Formula; System; Functional; Remark; Quadrupole coupling C_Q of ⁶⁷Zn [MHz]; Field-gradient asymmetry η
indium zinc oxide (amorphous, 1 In per 5 Zn); Zn atom (bonded to 5 O at 1.95 to 2.23 Å), quenched sample no. 4, free of defects; r2SCAN meta-GGA; "such values missed their lab check; a learned potential made the glass"; 6.2; 0.50